Relaxed structures from a DFT study of ZrO2 (P21/c); baddeleyite structure, axes a < b < c, β = 99°, in shear on (110) along [00-1]

They can include metastable forms, forms that only their symmetry keeps from distorting, and reference structures, such as a clean host or a free molecule. Many lattices were held, and may come from another functional.

The crystal (ZrO2), relaxed in r2SCAN with its shear strain held at 1.4% and its other strains free:
{"group": "P-1", "cell": {"a": 5.171, "b": 5.221, "c": 5.334, "alpha": 89.5, "beta": 79.99, "gamma": 89.98}, "sites": [["O", "2i", 0.0674, 0.3311, 0.6546], ["O", "2i", 0.0675, 0.1688, 0.1543], ["O", "2i", 0.4499, 0.7569, 0.522], ["O", "2i", 0.4502, 0.7433, 0.0221], ["Zr", "2i", 0.2756, 0.4567, 0.2905], ["Zr", "2i", 0.2768, 0.0418, 0.7908]]}

The crystal (ZrO2), relaxed in r2SCAN with its shear strain held at 3.5% and its other strains free:
{"group": "P-1", "cell": {"a": 5.197, "b": 5.213, "c": 5.34, "alpha": 88.73, "beta": 79.1, "gamma": 89.92}, "sites": [["O", "2i", 0.0647, 0.3278, 0.6533], ["O", "2i", 0.0651, 0.1718, 0.1525], ["O", "2i", 0.4505, 0.7563, 0.5222], ["O", "2i", 0.4513, 0.7442, 0.0221], ["Zr", "2i", 0.2746, 0.4546, 0.2907], ["Zr", "2i", 0.2776, 0.0416, 0.7916]]}

The crystal (ZrO2), relaxed in r2SCAN with its shear strain held at 7% and its other strains free:
{"group": "P-1", "cell": {"a": 5.208, "b": 5.242, "c": 5.35, "alpha": 77.69, "beta": 87.4, "gamma": 89.77}, "sites": [["O", "2i", 0.1754, 0.0619, 0.1505], ["O", "2i", 0.2444, 0.5479, 0.4766], ["O", "2i", 0.2544, 0.5468, 0.9775], ["O", "2i", 0.3237, 0.0609, 0.6525], ["Zr", "2i", 0.041, 0.2791, 0.7927], ["Zr", "2i", 0.4509, 0.2723, 0.2901]]}

The crystal (ZrO2), relaxed in r2SCAN with its shear strain held at 10.5% and its other strains free:
{"group": "P-1", "cell": {"a": 5.215, "b": 5.283, "c": 5.369, "alpha": 76.48, "beta": 85.85, "gamma": 89.48}, "sites": [["O", "2i", 0.179, 0.0578, 0.1474], ["O", "2i", 0.2443, 0.5439, 0.4705], ["O", "2i", 0.2531, 0.5441, 0.9738], ["O", "2i", 0.319, 0.0571, 0.6511], ["Zr", "2i", 0.0407, 0.2817, 0.7928], ["Zr", "2i", 0.445, 0.2675, 0.287]]}

The crystal (ZrO2), relaxed in r2SCAN with its shear strain held at 8.75% and its other strains free:
{"group": "P-1", "cell": {"a": 5.209, "b": 5.264, "c": 5.356, "alpha": 77.03, "beta": 86.68, "gamma": 89.66}, "sites": [["O", "2i", 0.177, 0.0602, 0.1495], ["O", "2i", 0.2446, 0.5466, 0.4749], ["O", "2i", 0.2538, 0.5456, 0.9766], ["O", "2i", 0.3217, 0.0591, 0.6522], ["Zr", "2i", 0.0407, 0.2801, 0.7931], ["Zr", "2i", 0.4486, 0.2706, 0.2892]]}

The crystal (ZrO2), relaxed in r2SCAN with its shear strain held at 12.25% and its other strains free:
{"group": "P-1", "cell": {"a": 5.223, "b": 5.293, "c": 5.421, "alpha": 76.23, "beta": 84.6, "gamma": 88.92}, "sites": [["O", "2i", 0.189, 0.0498, 0.1351], ["O", "2i", 0.2428, 0.5349, 0.4564], ["O", "2i", 0.2522, 0.5402, 0.9638], ["O", "2i", 0.3075, 0.0509, 0.6412], ["Zr", "2i", 0.0429, 0.2847, 0.7895], ["Zr", "2i", 0.4383, 0.2587, 0.2782]]}

The crystal (ZrO2), relaxed in r2SCAN with its shear strain held at 11.37% and its other strains free:
{"group": "P-1", "cell": {"a": 5.219, "b": 5.291, "c": 5.383, "alpha": 76.27, "beta": 85.34, "gamma": 89.33}, "sites": [["O", "2i", 0.1816, 0.0557, 0.1444], ["O", "2i", 0.2439, 0.5414, 0.4663], ["O", "2i", 0.2527, 0.5429, 0.9708], ["O", "2i", 0.316, 0.0555, 0.6489], ["Zr", "2i", 0.0411, 0.2829, 0.7921], ["Zr", "2i", 0.4424, 0.2647, 0.2845]]}

The crystal (ZrO2), relaxed in r2SCAN with its shear strain held at 11.81% and its other strains free:
{"group": "P-1", "cell": {"a": 5.221, "b": 5.294, "c": 5.394, "alpha": 76.2, "beta": 85.04, "gamma": 89.21}, "sites": [["O", "2i", 0.1835, 0.0541, 0.1419], ["O", "2i", 0.2435, 0.5395, 0.4633], ["O", "2i", 0.2525, 0.5422, 0.9686], ["O", "2i", 0.3137, 0.0542, 0.647], ["Zr", "2i", 0.0416, 0.2836, 0.7914], ["Zr", "2i", 0.4408, 0.2628, 0.2827]]}

The crystal (ZrO2), relaxed in r2SCAN with its shear strain held at 10.97% and its other strains free:
{"group": "P-1", "cell": {"a": 5.217, "b": 5.288, "c": 5.376, "alpha": 76.36, "beta": 85.58, "gamma": 89.41}, "sites": [["O", "2i", 0.1803, 0.0568, 0.1459], ["O", "2i", 0.2442, 0.5426, 0.4685], ["O", "2i", 0.2529, 0.5435, 0.9723], ["O", "2i", 0.3175, 0.0563, 0.65], ["Zr", "2i", 0.0409, 0.2823, 0.7925], ["Zr", "2i", 0.4437, 0.2661, 0.2857]]}

The crystal (ZrO2), relaxed in PBEsol with its shear strain held at 1.4% and its other strains free:
{"group": "P-1", "cell": {"a": 5.147, "b": 5.206, "c": 5.302, "alpha": 89.5, "beta": 79.78, "gamma": 89.98}, "sites": [["O", "2i", 0.0682, 0.3341, 0.6575], ["O", "2i", 0.0682, 0.1658, 0.1573], ["O", "2i", 0.4489, 0.7572, 0.5204], ["O", "2i", 0.4492, 0.7429, 0.0205], ["Zr", "2i", 0.2765, 0.4554, 0.2909], ["Zr", "2i", 0.2778, 0.043, 0.7911]]}

The crystal (ZrO2), relaxed in PBEsol with its shear strain held at 3.5% and its other strains free:
{"group": "P-1", "cell": {"a": 5.175, "b": 5.198, "c": 5.309, "alpha": 88.75, "beta": 78.88, "gamma": 89.93}, "sites": [["O", "2i", 0.0655, 0.3308, 0.6564], ["O", "2i", 0.0659, 0.1688, 0.1556], ["O", "2i", 0.4493, 0.7565, 0.5207], ["O", "2i", 0.4504, 0.7439, 0.0206], ["Zr", "2i", 0.2756, 0.4536, 0.2912], ["Zr", "2i", 0.2785, 0.0427, 0.792]]}

The crystal (ZrO2), relaxed in PBEsol with its shear strain held at 7% and its other strains free:
{"group": "P-1", "cell": {"a": 5.19, "b": 5.222, "c": 5.319, "alpha": 77.44, "beta": 87.44, "gamma": 89.79}, "sites": [["O", "2i", 0.1732, 0.0623, 0.1532], ["O", "2i", 0.2446, 0.5492, 0.4781], ["O", "2i", 0.2545, 0.5474, 0.979], ["O", "2i", 0.3258, 0.0611, 0.6552], ["Zr", "2i", 0.0419, 0.2799, 0.7933], ["Zr", "2i", 0.4501, 0.2734, 0.2908]]}

The crystal (ZrO2), relaxed in PBEsol with its shear strain held at 10.5% and its other strains free:
{"group": "P-1", "cell": {"a": 5.196, "b": 5.265, "c": 5.335, "alpha": 76.22, "beta": 85.92, "gamma": 89.53}, "sites": [["O", "2i", 0.1764, 0.0588, 0.1508], ["O", "2i", 0.2447, 0.5457, 0.4729], ["O", "2i", 0.253, 0.5447, 0.9758], ["O", "2i", 0.3216, 0.0575, 0.6546], ["Zr", "2i", 0.0413, 0.2821, 0.7936], ["Zr", "2i", 0.4447, 0.269, 0.2881]]}

The crystal (ZrO2), relaxed in PBEsol with its shear strain held at 8.75% and its other strains free:
{"group": "P-1", "cell": {"a": 5.191, "b": 5.244, "c": 5.326, "alpha": 76.8, "beta": 86.71, "gamma": 89.67}, "sites": [["O", "2i", 0.1748, 0.0606, 0.1521], ["O", "2i", 0.2448, 0.5479, 0.4761], ["O", "2i", 0.2538, 0.5461, 0.9778], ["O", "2i", 0.3237, 0.0593, 0.655], ["Zr", "2i", 0.0415, 0.2809, 0.7936], ["Zr", "2i", 0.4477, 0.2715, 0.2898]]}

The crystal (ZrO2), relaxed in PBEsol with its shear strain held at 12.25% and its other strains free:
{"group": "P-1", "cell": {"a": 5.208, "b": 5.281, "c": 5.364, "alpha": 75.8, "beta": 84.91, "gamma": 89.2}, "sites": [["O", "2i", 0.18, 0.0547, 0.1457], ["O", "2i", 0.2437, 0.5406, 0.4639], ["O", "2i", 0.2525, 0.5425, 0.9695], ["O", "2i", 0.3168, 0.055, 0.651], ["Zr", "2i", 0.042, 0.2846, 0.7921], ["Zr", "2i", 0.4393, 0.2633, 0.2832]]}

The crystal (ZrO2), relaxed in PBEsol with its shear strain held at 11.2% and its other strains free:
{"group": "P-1", "cell": {"a": 5.2, "b": 5.273, "c": 5.343, "alpha": 76.02, "beta": 85.56, "gamma": 89.43}, "sites": [["O", "2i", 0.1772, 0.0576, 0.1496], ["O", "2i", 0.2445, 0.5443, 0.4702], ["O", "2i", 0.2528, 0.5439, 0.974], ["O", "2i", 0.3203, 0.0567, 0.6539], ["Zr", "2i", 0.0414, 0.2829, 0.7933], ["Zr", "2i", 0.4428, 0.2672, 0.2867]]}

The crystal (ZrO2), relaxed in RPBE with its shear strain held at 1.4% and its other strains free:
{"group": "P-1", "cell": {"a": 5.243, "b": 5.269, "c": 5.429, "alpha": 89.46, "beta": 79.71, "gamma": 89.96}, "sites": [["O", "2i", 0.0621, 0.3219, 0.6465], ["O", "2i", 0.0622, 0.1779, 0.1462], ["O", "2i", 0.4533, 0.7438, 0.0279], ["O", "2i", 0.4534, 0.7565, 0.5281], ["Zr", "2i", 0.274, 0.4534, 0.2892], ["Zr", "2i", 0.2758, 0.0449, 0.7896]]}

The crystal (ZrO2), relaxed in RPBE with its shear strain held at 3.5% and its other strains free:
{"group": "P-1", "cell": {"a": 5.264, "b": 5.27, "c": 5.431, "alpha": 88.59, "beta": 78.93, "gamma": 89.89}, "sites": [["O", "2i", 0.0609, 0.3212, 0.6471], ["O", "2i", 0.061, 0.1783, 0.1462], ["O", "2i", 0.4535, 0.7445, 0.028], ["O", "2i", 0.4547, 0.7567, 0.5286], ["Zr", "2i", 0.2721, 0.4508, 0.2887], ["Zr", "2i", 0.2774, 0.0443, 0.7901]]}

The crystal (ZrO2), relaxed in RPBE with its shear strain held at 10.5% and its other strains free:
{"group": "P-1", "cell": {"a": 5.294, "b": 5.34, "c": 5.596, "alpha": 76.86, "beta": 84.87, "gamma": 88.32}, "sites": [["O", "2i", 0.2011, 0.0345, 0.1166], ["O", "2i", 0.2351, 0.5148, 0.4295], ["O", "2i", 0.2576, 0.5298, 0.9402], ["O", "2i", 0.2962, 0.0422, 0.6234], ["Zr", "2i", 0.0532, 0.2821, 0.7789], ["Zr", "2i", 0.4322, 0.2463, 0.2629]]}

The crystal (ZrO2), relaxed in RPBE with its shear strain held at 5.25% and its other strains free:
{"group": "P-1", "cell": {"a": 5.273, "b": 5.283, "c": 5.438, "alpha": 78.3, "beta": 87.82, "gamma": 89.78}, "sites": [["O", "2i", 0.1795, 0.0594, 0.145], ["O", "2i", 0.243, 0.5434, 0.469], ["O", "2i", 0.255, 0.5455, 0.9703], ["O", "2i", 0.3197, 0.0594, 0.6465], ["Zr", "2i", 0.0443, 0.2788, 0.7899], ["Zr", "2i", 0.4478, 0.27, 0.2872]]}

The crystal (ZrO2), relaxed in RPBE with its shear strain held at 6.12% and its other strains free:
{"group": "P-1", "cell": {"a": 5.275, "b": 5.292, "c": 5.445, "alpha": 78.01, "beta": 87.42, "gamma": 89.7}, "sites": [["O", "2i", 0.1804, 0.0582, 0.144], ["O", "2i", 0.2427, 0.542, 0.4669], ["O", "2i", 0.2547, 0.5448, 0.9688], ["O", "2i", 0.3185, 0.0585, 0.6459], ["Zr", "2i", 0.0445, 0.2796, 0.7896], ["Zr", "2i", 0.446, 0.2685, 0.286]]}

The crystal (ZrO2), relaxed in RPBE with its shear strain held at 8.75% and its other strains free:
{"group": "P-1", "cell": {"a": 5.293, "b": 5.317, "c": 5.513, "alpha": 77.38, "beta": 85.86, "gamma": 89.08}, "sites": [["O", "2i", 0.1885, 0.0489, 0.1328], ["O", "2i", 0.2392, 0.5299, 0.4488], ["O", "2i", 0.2547, 0.5395, 0.9553], ["O", "2i", 0.3092, 0.0525, 0.637], ["Zr", "2i", 0.0475, 0.2828, 0.7853], ["Zr", "2i", 0.4371, 0.2577, 0.2757]]}

The crystal (ZrO2), relaxed in RPBE with its shear strain held at 7.88% and its other strains free:
{"group": "P-1", "cell": {"a": 5.285, "b": 5.309, "c": 5.475, "alpha": 77.53, "beta": 86.46, "gamma": 89.41}, "sites": [["O", "2i", 0.1839, 0.0541, 0.1394], ["O", "2i", 0.2411, 0.5365, 0.4584], ["O", "2i", 0.2544, 0.5424, 0.9626], ["O", "2i", 0.3143, 0.0558, 0.6424], ["Zr", "2i", 0.0455, 0.2816, 0.7879], ["Zr", "2i", 0.441, 0.2632, 0.2813]]}

The crystal (ZrO2), relaxed in RPBE with its shear strain held at 7% and its other strains free:
{"group": "P-1", "cell": {"a": 5.279, "b": 5.301, "c": 5.455, "alpha": 77.75, "beta": 86.98, "gamma": 89.59}, "sites": [["O", "2i", 0.1815, 0.0568, 0.1426], ["O", "2i", 0.2422, 0.54, 0.4639], ["O", "2i", 0.2545, 0.544, 0.9666], ["O", "2i", 0.3171, 0.0575, 0.645], ["Zr", "2i", 0.0447, 0.2805, 0.7891], ["Zr", "2i", 0.4439, 0.2665, 0.2844]]}
